Computed values

crystal, space group, system, functional, volume in PBE [Å³ per atom], formation energy in PBE [eV per atom]
PtZnSi, F-43m, compare: structure, DFT-PBE, 16.75, -0.419
ordered Ta0.5Nb0.5B2, No. 47, compare: mixture, DFT-PBE, 9.25, -0.696